First-principles data

Calculations on MnNi₄Sc [#216] with MACE-MPA-0 (machine-learned potential) (remark: without LO-TO splitting) yield a highest Γ-point phonon frequency of 341 1/cm.
With DFT (r2SCAN), we obtain for B₃NP₂ [#44] (uniaxial [001] strain of +2.4%) (remark: without LO-TO splitting) a highest Γ-point phonon frequency of 942 1/cm.